Computed values

compound  space group  system  functional  remark  result
tetragonal MoSi2  #139  Mo(i) center  r²SCAN + defect scattering theory  not checked against measurements; only the initial slope, as a whole at.% may add far less; a host atom left its site as it relaxed; may not be converged with the cell's size  residual resistivity in the dilute limit (averaged over directions) 202 μΩ cm per at.%; residual resistivity in the dilute limit (along a) 163 μΩ cm per at.%; residual resistivity in the dilute limit (along c) 280 μΩ cm per at.%
cubic Mo3Si  #223  N(i) center  RPBE + defect scattering theory  not checked against measurements  residual resistivity in the dilute limit 15.6 μΩ cm per at.%